DFT results

A sheet of MoO3 (-0.75% biaxial strain in its plane) was studied in PBEsol, where its mh* (harmonic average over directions) equals 1.169 m_e and its energy difference ΔE with respect to the unstrained lattice equals 1.543 meV/atom.